Calculated properties

With RPBE//rev-vdW-DF2, we obtain for Al(CH₃)Cl₂* → Al(CH₃)Cl* + Cl* on Ru(0001) (remark: the path may not begin at the reactant's pose; no saddle, as the path falls straight to the products; the top lies below the separated reactants or products) a maximum energy along the proposed reaction path, relative to the gas-phase reactant of -1.03 eV. Calculations on SiH₃I* → SiH₃* + I* on Mo(321) with r2SCAN+rVV10//rev-vdW-DF2 (remark: the same calculation in rev-vdW-DF2 missed its lab check; it probably has a faster way to split; no saddle, as the path falls straight to the products; a reactant or product has no intact minimum) yield a maximum energy along the proposed reaction path, relative to the gas-phase reactant of -2.47 eV.